Calculated properties

According to r²SCAN+rVV10, hexagonal AgTe<sub>2</sub> in P6<sub>3</sub>/mmc has an optical dielectric constant (real part, 633 nm) of -4.1 and an imaginary part of the relative permittivity at 633 nm of 16.
According to r2SCAN, AcTl3 in Pm-3m has an optical dielectric constant (real part, 633 nm) of -17 and an imaginary part of the relative permittivity at 633 nm of 16.
According to r2SCAN, orthorhombic GaIn<sub>3</sub> in Pmmn has an optical dielectric constant (real part, 633 nm) of -39 and an imaginary part of the relative permittivity at 633 nm of 23.
According to r2SCAN, monoclinic RhSr<sub>3</sub>C<sub>4</sub> in C2/m has an optical dielectric constant (real part, 633 nm) of 5.8 and an imaginary part of the relative permittivity at 633 nm of 5.1.
According to r2SCAN, Sc2IrPd3Sn4 in P-4m2 has an optical dielectric constant (real part, 633 nm) of -4.3 and an imaginary part of the relative permittivity at 633 nm of 20.
At the r2SCAN level, rhombohedral Au<sub>2</sub>Ca<sub>3</sub> in R-3 shows an optical dielectric constant (real part, 633 nm) of -11 and an imaginary part of the relative permittivity at 633 nm of 9.7.
According to r2SCAN, orthorhombic In<sub>4</sub>Au<sub>3</sub>Sr<sub>8</sub>N<sub>5</sub> in Immm has an optical dielectric constant (real part, 633 nm) of 8.9 and an imaginary part of the relative permittivity at 633 nm of 13.
According to r2SCAN, orthorhombic Au<sub>6</sub>Mg<sub>2</sub>Ca in Immm has an optical dielectric constant (real part, 633 nm) of -11 and an imaginary part of the relative permittivity at 633 nm of 14.
According to r2SCAN, orthorhombic Al<sub>2</sub>LaBaGe in Cmcm has an optical dielectric constant (real part, 633 nm) of 7.7 and an imaginary part of the relative permittivity at 633 nm of 16.
According to r2SCAN, orthorhombic CuPt<sub>5</sub>Y<sub>6</sub> in Immm has an optical dielectric constant (real part, 633 nm) of -3.6 and an imaginary part of the relative permittivity at 633 nm of 9.1.
At the r2SCAN level, AgZr₆N₄ in Cmcm, No. 63 shows an optical dielectric constant (real part, 633 nm) of -4.0 and an imaginary part of the relative permittivity at 633 nm of 18.
According to r2SCAN, tetragonal ZnIrFe<sub>2</sub> in P4/mmm has an optical dielectric constant (real part, 633 nm) of -9.1 and an imaginary part of the relative permittivity at 633 nm of 29.
According to r2SCAN, rhombohedral Pd<sub>3</sub>Sr<sub>2</sub>Sb in R-3m has an optical dielectric constant (real part, 633 nm) of -2.9 and an imaginary part of the relative permittivity at 633 nm of 12.
At the r2SCAN level, tetragonal Zn<sub>5</sub>AuPd<sub>2</sub> in I4/mmm shows an optical dielectric constant (real part, 633 nm) of -16 and an imaginary part of the relative permittivity at 633 nm of 5.7.
At the r²SCAN+rVV10 level, trigonal CdHg<sub>2</sub>Cs<sub>3</sub>Br<sub>9</sub> in P-3m1 shows an optical dielectric constant (real part, 633 nm) of 4.6 and an imaginary part of the relative permittivity at 633 nm of 1.3.
According to r2SCAN, tetragonal CoMoHf<sub>2</sub> in P4/mmm has an optical dielectric constant (real part, 633 nm) of 2.2 and an imaginary part of the relative permittivity at 633 nm of 19.
According to r2SCAN, hexagonal In<sub>5</sub>Ba<sub>5</sub>Si in P-6m2 has an optical dielectric constant (real part, 633 nm) of 0.29 and an imaginary part of the relative permittivity at 633 nm of 21.
At the r2SCAN level, tetragonal NiCaGeN in P4/nmm shows an optical dielectric constant (real part, 633 nm) of 7.5 and an imaginary part of the relative permittivity at 633 nm of 7.1.
At the r2SCAN level, Ca2RhPtZn in Imm2 shows an optical dielectric constant (real part, 633 nm) of -0.48 and an imaginary part of the relative permittivity at 633 nm of 13.
At the r2SCAN level, BaCa3Cu in Pm-3m shows an optical dielectric constant (real part, 633 nm) of -5.5 and an imaginary part of the relative permittivity at 633 nm of 6.6.
At the r2SCAN level, rhombohedral Rh<sub>4</sub>HfMgSc<sub>2</sub> in R-3m shows an optical dielectric constant (real part, 633 nm) of -5.0 and an imaginary part of the relative permittivity at 633 nm of 12.
At the r²SCAN+rVV10 level, Ca2La4Bi3N2 in I4/mmm shows an optical dielectric constant (real part, 633 nm) of 12 and an imaginary part of the relative permittivity at 633 nm of 6.3.
According to r2SCAN, orthorhombic InAu<sub>4</sub>Ti in Pmmm has an optical dielectric constant (real part, 633 nm) of -2.8 and an imaginary part of the relative permittivity at 633 nm of 22.
According to r2SCAN, cubic Ru<sub>4</sub>YAs<sub>12</sub> in Im-3 has an optical dielectric constant (real part, 633 nm) of 17 and an imaginary part of the relative permittivity at 633 nm of 17.
At the r2SCAN level, orthorhombic Ru<sub>6</sub>Ti<sub>5</sub>As in Immm shows an optical dielectric constant (real part, 633 nm) of 18 and an imaginary part of the relative permittivity at 633 nm of 33.
According to r2SCAN, TaNbMnFe in F-43m has an optical dielectric constant (real part, 633 nm) of 8.5 and an imaginary part of the relative permittivity at 633 nm of 34.
According to r2SCAN, FrHg3F9 in P6/mmm has an optical dielectric constant (real part, 633 nm) of 0.20 and an imaginary part of the relative permittivity at 633 nm of 0.19.
At the r2SCAN level, orthorhombic Rh<sub>3</sub>SbTe in Pmc2<sub>1</sub> shows an optical dielectric constant (real part, 633 nm) of 2.5 and an imaginary part of the relative permittivity at 633 nm of 25.
At the r2SCAN level, Ho₂RuB₆ in Pbam, No. 55 shows an optical dielectric constant (real part, 633 nm) of 14 and an imaginary part of the relative permittivity at 633 nm of 18.
At the r2SCAN level, La2Rh4SnAs3 in P-4m2 shows an optical dielectric constant (real part, 633 nm) of -0.01 and an imaginary part of the relative permittivity at 633 nm of 15.
According to r²SCAN+rVV10, BaAu4Bi4 in P42/nmc has an optical dielectric constant (real part, 633 nm) of -2.3 and an imaginary part of the relative permittivity at 633 nm of 29.
At the r2SCAN level, Ba2InGe3 in Cm shows an optical dielectric constant (real part, 633 nm) of 9.1 and an imaginary part of the relative permittivity at 633 nm of 14.